First-principles data

[revPBE] Sc2Li2Te3Se in R3m (remark: doubtful: the cell and its end members may not have kept one structure): enthalpy of mixing ΔH_mix from the R3m end members LiScTe2 and LiScSe2 = 15.61 meV/atom